Task: estimate the r2SCAN result for an O atom (bonded to 2 In and 1 Ga; to 3 In and 1 Ga without the defect; 3.42 Å from the defect) at interstitial H (charge -1; as a hydroxyl; nearest metals Zn at 2.4 Å, Ga at 2.6 Å, In at 2.7 Å, In at 2.8 Å and Ga at 3.0 Å) in In-Ga-Zn oxide (amorphous, 2:3:1 metal atomic ratio) (remark: not checked against measurements; a learned potential made the glass; it may ionize in a larger cell; metals trap two of the electrons, and in HSE06 such forms are almost never as stable as charge +1; without the cell's charged background, about 0.2 eV higher per unit of positive charge; with the core hole its sign may differ).
Answer: initial-state O 1s core-level binding energy shift relative to the O average in the defect-free film -0.44 eV and ΔEB(O 1s, initial state) with respect to the same site in the defect-free cell -0.09 eV

Task: estimate the r2SCAN result for an O atom (bonded to 3 Ga; 2.70 Å from the defect) at interstitial H (charge -1; as H on metal; nearest metals Ga at 1.5 Å, Zn at 2.0 Å, Ga at 3.0 Å, Ga at 3.3 Å and Ga at 3.3 Å) in amorphous Ga-Zn-O with Ga:Zn = 5:1 (remark: not checked against measurements; a learned potential made the glass; usually not the lowest form at this charge; includes a lasting rearrangement of the glass; without the cell's charged background, about 0.2 eV higher per unit of positive charge; with the core hole its sign may differ).
Answer: initial-state O 1s core-level binding energy shift relative to the O average in the defect-free film 0.43 eV and ΔEB(O 1s, initial state) with respect to the same site in the defect-free cell 0.23 eV

Q: What does r2SCAN give for an O atom (bonded to 2 Ga; 3.52 Å from the defect) at an O vacancy (charge 0; the missing O was bonded to 3 Ga; nearest metals Ga at 2.1 Å, Ga at 2.1 Å, Ga at 2.3 Å, Ga at 3.0 Å and Ga at 3.2 Å) in amorphous Ga2O3 (remark: not checked against measurements; a learned potential made the glass; with the core hole its sign may differ)?
A: The initial-state O 1s core-level binding energy shift relative to the O average in the defect-free film is -0.66 eV and the ΔEB(O 1s, initial state) with respect to the same site in the defect-free cell is -0.29 eV.

Task: estimate the r2SCAN result for an O atom (neighbours Zn at 1.92 Å (which has 4 O), Zn at 1.97 Å (4 O), Zn at 1.99 Å (4 O), In at 2.22 Å (6 O); 3.55 Å from the defect) at an O vacancy (charge 0; the missing O was bonded to 4 Zn; nearest metals Zn at 1.6 Å, Zn at 1.7 Å, Zn at 1.8 Å, Zn at 2.4 Å and Zn at 3.4 Å) in amorphous In-Zn-O with In:Zn = 1:2 (remark: not checked against measurements; a learned potential made the glass; with the core hole its sign may differ).
Answer: initial-state O 1s core-level binding energy shift relative to the O average in the defect-free film 0.09 eV and ΔEB(O 1s, initial state) with respect to the same site in the defect-free cell -0.12 eV